- amorphous SiO2 with 4.1 OH per nm², band of the symmetric Si-O stretch of OH bonded to Si (mixed with the Si-O stretch of OH bonded to Si; motion of the slab's own bonds; one mode per cell), 1.5 nm² cell: HSE06-D3(BJ) (remark: such values missed their lab check in r2SCAN+rVV10; one small patch, and a learned potential made the glass) harmonic frequency ω 911 cm-1
- Si(110):H with one H on every atop site, band of the Si-H stretch of SiH bonded to three Si (12 modes per cell), cell area 1.3 nm²: r2SCAN+rVV10 intensity-weighted mean harmonic frequency 2140 cm-1, Morse-estimated fundamental ν_01 2060 cm-1, harmonic wavenumber after deuteration (H → D) 1539 cm-1